DFT results

- CdCN2 (cadmium carbodiimide) (R-3m), vanadium incorporated on the Cd sublattice, with 12.5% vanadium: vdW-DF-cx net magnetic moment of the simulation cell (spin only) 3 Bohr magnetons, max. atomic spin moment m_s 2.629 Bohr magnetons
- KH3Cu2S2O10 (C2/m), Au incorporated on the Cu sublattice, on 1 of 4 sublattice sites: WC (remark: doubtful: a missing or small moment may come from starting with too little spin, or none) net magnetic moment of the simulation cell (spin only) 2 Bohr magnetons
- Al3InPAs3 (Pm), neutral vacancy on the As sublattice (site 1 of 6), 32 atoms per supercell: r2SCAN (remark: doubtful) net magnetic moment of the simulation cell (spin only) 0.333 Bohr magnetons, max. atomic spin moment m_s 0.043 Bohr magnetons
- scandium gallium aluminum nitride Sc3Ga3Al2N8 (Cmm2), Cd incorporated on the Al sublattice (site 2 of 2), on 1 of 4 sublattice sites: r2SCAN net magnetic moment of the simulation cell (spin only) 1 Bohr magnetons, max. atomic spin moment m_s 0.261 Bohr magnetons
- calcium magnesium oxide CaMg3O4 (Pmmm), N incorporated on the O sublattice (site 2 of 3), on 1 of 16 sublattice sites: r2SCAN+D4 net magnetic moment of the simulation cell (spin only) 1 Bohr magnetons, max. atomic spin moment m_s 0.686 Bohr magnetons
- potassium lithium sulfide KLiS (P63/mmc), Br incorporated on the S sublattice, on 1 of 8 sublattice sites: r2SCAN+D4 (remark: doubtful) net magnetic moment of the simulation cell (spin only) 0.066 Bohr magnetons, max. atomic spin moment m_s 0.002 Bohr magnetons
- strontium chromium oxide Sr3Cr2O8 (C2), neutral vacancy on the Sr sublattice (10-fold site), 26 atoms per supercell: r2SCAN+rVV10 net magnetic moment of the simulation cell (spin only) 2 Bohr magnetons, max. atomic spin moment m_s 0.874 Bohr magnetons
- tin silicide Sn5Si7 (Pmm2), neutral vacancy on the Si sublattice (site 4 of 7), 24 atoms per supercell: r2SCAN (remark: doubtful) net magnetic moment of the simulation cell (spin only) 0.111 Bohr magnetons, max. atomic spin moment m_s 0.017 Bohr magnetons